Simulation summary

A defect pair of C at a substitutional site and H in an interstitial position in alpha-Ge (at the measured lattice, charge 0, spin 1/2, about C3v symmetry, nucleus: Ge with 1 H at 2.17 Å and 3 Ge at 2.41 to 2.42 Å, with the most spin) was studied in HSE06 hybrid DFT (remark: the isotropic part lacks core polarization), where its isotropic hyperfine coupling A_iso of the ⁷³Ge nucleus equals -68.6 MHz and its uniaxial part (A∥ − A_iso)/2 of the Ge-73 hyperfine tensor equals -27.5 MHz.